Simulation summary

According to r2SCAN+rVV10, the reaction Si-N + HF → Si-F + H-N of one molecule with one Si-N bond in amorphous Si3N4 (at one 1.78 Å bond picked for a low transition state, with the attacked Si bonded to 4 N, and the leaving N to 3 Si at angles of 116° and 125° to the bond, with the molecule beside it, before it reacts) (remark: a learned potential made the glass) has a QTAIM charge of the attacked Si center of 3.06 e, a Bader charge on the leaving N atom of -2.29 e, an atoms-in-molecules (AIM) net charge of the molecule's fluorine of -0.81 e and a q_Bader(transferred H) of 0.67 e.
At the r2SCAN+rVV10 with HSE06 band edges + a hydrogenic model with r2SCAN's band mass level, the Cl interstitial in InSb (indium antimonide) (remark: an unsure finite-size correction; a lower state may be missing; spin-orbit coupling matters here, and is left out; this method missed its lab check) shows an ε(+/0) − E_v of 0.36 eV and an E_c − ε(+/0) of 0.00 eV.
According to r2SCAN with semicore states, a Ga atom (bonded to 4 O at 1.84 to 1.91 Å) in amorphous InGaZnO4 (cooled at 270 K/ps) (defect-free, quenched sample 6) (remark: such values missed their lab check; a learned potential made the glass) has a nuclear quadrupole coupling constant C_Q of ⁷¹Ga of 14.4 MHz.
According to ωB97M-V//PBE0-D3(BJ), the gas-phase reaction SnCpMe3 → SnMe3 + Cp (remark: not checked against measurements) has a bond dissociation energy at 298 K (as an enthalpy) of 240.2 kJ mol⁻¹, a reaction free energy at 298 K and 1 bar of 187 kJ mol⁻¹, a reaction free energy at 500 K and 1 bar of 149 kJ mol⁻¹ and a reaction free energy at 700 K and 1 bar of 112 kJ mol⁻¹.
According to r2SCAN + defect scattering theory, the Ni interstitial in CoSi2 (cobalt disilicide) (Fm-3m, no. 225) (remark: not checked against measurements) has a dilute-limit defect resistivity per at.% of 6.43 μΩ cm per at.%.
According to LAK ΔSCF on r2SCAN geometries, the nearest metal to an H on metal at an O vacancy holding one H (charge +1) in amorphous oxide with a metal composition of In:Ga:Zn = 3:1:2 (remark: not checked against measurements; a learned potential made the glass; some sites include a lasting rearrangement of the glass) has a 1σ width of the Zn 2p core-level shift (CLS) distribution for the 8 sites where that species is Zn of 0.19 eV.
At the RPBE-D3//r2SCAN+rVV10 level, AlCl3(ads) on surface-fluorinated wurtzite-structure ZnO(10-10) with 11.9 F per 100 Å² (coverage 0.75 per nm², intact) (remark: not checked against measurements; the surface is metastable, as it has a lower form; at best metastable, as a reacted form is lower in r2SCAN+rVV10; a bond of the surface opens) shows an adsorption energy using one-half the total energy of free Al2Cl6 as the zero of -0.56 eV.
At the DFT (r2SCAN) level, a Zn atom (bonded to 5 O; to 4 O without the defect; 3.60 Å from the defect) at interstitial H (charge -1; as H on metal; nearest metals In at 1.7 Å, In at 2.1 Å, In at 3.1 Å, Ga at 3.2 Å and Ga at 3.4 Å) in amorphous oxide with a metal composition of In:Ga:Zn = 4:1:1 (remark: such values missed their lab check; a learned potential made the glass; usually not the lowest form at this charge; the sign means little, as η is near 1) shows a C_Q(⁶⁷Zn) of 24.6 MHz and a quadrupolar asymmetry of 0.97.